First-principles data

Crystal	Space group	System	Method	Remark	Result
C49 HfSi2(001) with a flat, clean surface	-	single primitive cell in the surface plane, no lateral supercell	DFT-r2SCAN	not checked against measurements	interband reflection fraction for electrons 0.23
amorphous Al2O3 surface with an OH density of 7.2 nm⁻²	-	reaction Mo(MeCp)(CO)2(NO) → Mo(MeCp)(CO)(NO)* + CO (Mo(MeCp)(CO)2(NO) = dicarbonyl(methylcyclopentadienyl)(nitrosyl)molybdenum) at a full inhibitor layer of aniline (bound by aniline + OH* → C6H6N* + H2O; 4.5 per nm²), 1.11 nm² supercell, gas pressure 10 Pa	transition-state theory on rev-vdW-DF2//r²SCAN+rVV10	not checked against measurements; a structure isn't fully relaxed; a surface atom is drawn up, over an unknown barrier; from a constrained structure, not a true saddle; one patch of a glass that a learned potential made; the slab has a lower form; with estimated vibrations	log10 of the rate constant from the adsorbed state in s⁻¹ at 250 °C -50.5
(100)-oriented Si slab with a 2×1 reconstruction and every dimer atom singly terminated by F	-	one impact of a neutral 15 eV Ar atom, incident along the normal, on a line that passes 1.31 Å from Si 2.5 Å below the top and 0.63 Å from Si 3.9 Å below the top, slab at 0 K, depths below the host's highest atom, negative above it	r²SCAN molecular dynamics	one trajectory, not a mean	lattice kinetic energy of the slab at time 265.6 fs 4.06 eV; lattice kinetic energy of the slab at time 307.6 fs 5.26 eV
amorphous InGaZnO4 (cooled at 270 K/ps)	-	O atom (bonded to 1 In and 2 Ga at 1.84 to 2.09 Å), defect-free, quenched sample 5	r²SCAN with semicore states	such values missed their lab check; a learned potential made the glass	¹⁷O C_Q 5.47 MHz
Si–O bond cleavage in Si(OH)3-OTi(OH)3 (titanium silicate cluster model) by H3PO4 in aqueous solution	-	plus 3 explicit H2O, etchant conc. 1 M, proceeding associatively	ωB97M-V/SMD//B3LYP-D4	this method missed its lab check; a lower path may exist; the metal has fewer neighbors than in many solids, so may react far more easily than its film; the metal may hold too few waters; forms with a further bridge, which can be much lower, were left out	gas-phase electronic component of the free-energy barrier at 25 °C -28.4 kJ mol⁻¹; continuum solvation correction ΔΔG_solv to the free-energy barrier at 25 °C 27.3 kJ mol⁻¹; ZPE part of the Gibbs barrier (25 °C) 9.8 kJ mol⁻¹; finite-temperature enthalpy correction to the Gibbs free energy barrier (without ZPVE) at 25 °C -7.1 kJ mol⁻¹; entropic contribution (−TΔS‡) to the Gibbs free energy of activation at 25 °C 72.7 kJ mol⁻¹
Ru	P63/mmc	randomly placed interstitial B atoms, 6.2 per 100 lattice sites	DFT-PBEsol	-	shortest B–B distance 2.05 Å; minimum interatomic distance r_min for B-Ru pairs 1.99 Å; shortest Ru–Ru distance 2.49 Å
pristine monoclinic ZrO2(-111)	-	surface Zr atom (bonded to H and 6 O; 1.3 Å below the adsorbate-free surface's top heavy atom) beside reacted SiHMe3 (split into C3H9Si (on O) and H (on Zr)), at a coverage of 0.75/nm²	HSE06 ΔSCF on r²SCAN+rVV10 geometries	its lab check passed, but had no case like this; other products may be lower; less sure for a transition metal in a compound	Zr 3d5/2 CLS relative to the substrate component -0.36 eV
beta-Si3N4	P63/m	P on Si's site, charge -2, spin 1/2, about C1 symmetry, nucleus: Si with 4 N at 1.72 to 1.74 Å, 5.18 Å from the atom with the most spin	r²SCAN on HSE06 geometries	this charge is never the stable one; the isotropic part lacks core polarization	²⁹Si isotropic hyperfine coupling constant -5.93 MHz; A_dip(²⁹Si) (A∥ = A_iso + 2A_dip) -0.34 MHz